DFT results

Q: What does HSE06 give for triclinic PtCa6I10 [P-1]?
A: The computed minimum direct energy gap is 3.16 eV.